Ba₅AuZn₄ (space group P4/mmm, #123), -0.75% [100] uniaxial strain
functional: r²SCAN
average volume per atom: 33.3 A^3/atom